Crystal & Case & Theory & Remark & Closest H···Br hydrogen-bonding contact, surface O-H as donor [angstrom] & Largest change in Br–H bond distance upon adsorption [angstrom] \\
\hline
HBr on OH/H-terminated GaAs(110), one OH per top Ga and one H per top As & molecular adsorbate, areal density 0.74 nm⁻² & r2SCAN+rVV10 & the surface is metastable, as it has a lower form; at best metastable, as a reacted form is lower in r2SCAN+rVV10 & 2.59 & 0.009 \\